DFT results

* Cd2TiO4 [C2/m]: MACE-MPA-0+D3(BJ) (machine-learned potential) atomic volume 12 A^3/atom
* InAl3P2Sb2 [Cm], ε_biax = +2% in the (001) plane: SevenNet-0 (machine-learned potential) atomic volume 27 A^3/atom
* Rb2AuCuSe2 [C2/m], under uniaxial strain of +2% in the [001] direction: LDA atomic volume 31 A^3/atom
* In2AlSb3 [Cm]: r²SCAN atomic volume 26 A^3/atom
* HfS [I4_1md]: B3PW91 atomic volume 17 A^3/atom
* NiZrF6 [Fm-3m]: AM05 atomic volume 16 A^3/atom
* ZrTiAu [I4mm]: HSE06 atomic volume 19 A^3/atom
* Co3InC [Pm-3m]: HSE12s atomic volume 11 A^3/atom
* Be2Sn2P3Bi [C2]: GGA-PBEsol atomic volume 22 A^3/atom
* KSbS2 [C2/c]: GGA-PBEsol atomic volume 29 A^3/atom
* Ga3P2As [P6_3mc]: LDA atomic volume 20 A^3/atom
* Cd2BiSbO6 [R-3]: r²SCAN atomic volume 14 A^3/atom
* NiRhAl2 [Fm-3m]: PET-OMat-S (machine-learned potential) atomic volume 13 A^3/atom
* B2Al2N3As [Cmm2]: r²SCAN+D4 atomic volume 10 A^3/atom
* SrCdO2 [P4/mmm]: WC atomic volume 15 A^3/atom
* CdZn2Se3 [P3m1]: WC atomic volume 24 A^3/atom